First-principles data

Formula & Space group & System & Functional & Remark & Zr-91 spin-dipolar hyperfine constant A$_{dip}$ (A∥ = A$_{iso}$ + 2A_dip) [MHz] \\
\hline
m-zirconium(IV) oxide & - & pair made of a N-on-O substitution and a C-on-O substitution, charge 0, spin 1/2, on the O site with 4 Zr at a mean 2.21 Å and the O site with 3 Zr at a mean 2.09 Å, about C1 symmetry, nucleus: Zr with 6 O at 2.07 to 2.31 Å and 1 C at 2.41 Å, 3.69 Å from the atom with the most spin & r2SCAN on HSE06 geometries & this charge is never the stable one; the isotropic part lacks core polarization; in a test radical the isotropic part was over 25% off the all-electron value & -6.00 \\
ordered Hf$_{0.5}$Zr$_{0.5}$O$_{2}$ & Pc & pair made of a N-on-O substitution and a N-on-O substitution, polar orthorhombic phase, Hf and Zr in alternate (001) planes, charge +1, spin 1/2, on the O site with 1 Hf and 2 Zr at a mean 2.11 Å and the O site with 1 Hf and 2 Zr at a mean 2.11 Å, about C1 symmetry, nucleus: Zr with 5 O at 2.05 to 2.22 Å and 2 N at 2.06 to 2.20 Å, 2.06 Å from the atom with the most spin & PBEsol on HSE06 geometries & the isotropic part lacks core polarization & -2.12 \\